Simulation summary

| Formula | Symmetry | Theory | Result |
|---|---|---|---|
| C3H11NO7P2Zn | P-1 | r2SCAN+rVV10 | carbon 2p occupation number per atom 3.2; normalized first moment of the occupied C 2p projected density of states about the VBM -4.36 eV; phosphorus 3p occupation number per atom 1.3; normalized first moment of the occupied P 3p projected density of states about the VBM -4.83 eV; oxygen 2p occupation number per atom 5.1; normalized first moment of the occupied O 2p projected density of states about the VBM -2.69 eV |
| 2,3-dihydroxysuccinic acid | P2_1, no. 4 | r2SCAN+rVV10 | carbon 2p occupation number per atom 2.1; normalized first moment of the occupied C 2p projected density of states about the VBM -5.65 eV; hydrogen 1s occupation number per atom 0.5; normalized first moment of the occupied H 1s projected density of states about the VBM -6.32 eV; oxygen 2p occupation number per atom 4.6; normalized first moment of the occupied O 2p projected density of states about the VBM -3.77 eV |
| CmAtO5 | C2/c, no. 15 | DFT (r2SCAN) | oxygen 2p occupation number per atom 4.8; occupied O 2p band centre relative to EF -2.37 eV |
| magnesium ferrite | Fd-3m, no. 227 | r2SCAN+U | iron 3d occupation number per atom 5.6; normalized first moment of the occupied Fe 3d projected density of states about the VBM -5.83 eV; oxygen 2p occupation number per atom 5.3; normalized first moment of the occupied O 2p projected density of states about the VBM -2.85 eV |
| Sn3Zr10Sb3 | P-62m, no. 189 | DFT (r2SCAN) | antimony 5s occupation number per atom 1.4; occupied Sb 5s band centre relative to EF -10.59 eV; antimony 5p occupation number per atom 3.6; occupied Sb 5p band centre relative to EF -3.93 eV |
| Al4AuBa2Ge3 | P-4m2, no. 115 | DFT (r2SCAN) | germanium 4s occupation number per atom 1.4; occupied Ge 4s band centre relative to EF -8.98 eV; germanium 4p occupation number per atom 3.2; occupied Ge 4p band centre relative to EF -3.48 eV |
| ZnCuNiV | P4mm, no. 99 | DFT (r2SCAN) | vanadium 3d occupation number per atom 4.0; occupied V 3d band centre relative to EF -1.75 eV; nickel 3d occupation number per atom 8.9; occupied Ni 3d band centre relative to EF -2.13 eV; copper 3d occupation number per atom 9.7; occupied Cu 3d band centre relative to EF -3.44 eV |
| ZnAu2Ag2Cu | Pmc2_1, no. 26 | DFT (r2SCAN) | zinc 3d occupation number per atom 10; occupied Zn 3d band centre relative to EF -7.75 eV |
| Pd8GaTe2 | C2/m | DFT (r2SCAN) | palladium 4d occupation number per atom 9.3; occupied Pd 4d band centre relative to EF -2.83 eV; gallium 4s occupation number per atom 1.2; occupied Ga 4s band centre relative to EF -7.16 eV; gallium 4p occupation number per atom 2.1; occupied Ga 4p band centre relative to EF -3.61 eV |
| Al4NiLa | Pmma, no. 51 | DFT (r2SCAN) | lanthanum 5d occupation number per atom 2.5; occupied La 5d band centre relative to EF -2.51 eV; lanthanum 4f occupation number per atom 0.2; occupied La 4f band centre relative to EF -1.70 eV; nickel 3d occupation number per atom 8.9; occupied Ni 3d band centre relative to EF -2.96 eV |
| Ti2SbTe2 | R-3m | r2SCAN+rVV10 | titanium 3d occupation number per atom 2.9; occupied Ti 3d band centre relative to EF -2.29 eV; antimony 5s occupation number per atom 1.6; occupied Sb 5s band centre relative to EF -10.13 eV; antimony 5p occupation number per atom 3.8; occupied Sb 5p band centre relative to EF -3.44 eV |
| Be2SnGeP4 | I-4 | DFT (r2SCAN) | tin 5s occupation number per atom 1.2; normalized first moment of the occupied Sn 5s projected density of states about the VBM -8.03 eV; tin 5p occupation number per atom 2.2; germanium 4s occupation number per atom 1.3; normalized first moment of the occupied Ge 4s projected density of states about the VBM -9.60 eV; germanium 4p occupation number per atom 2.4 |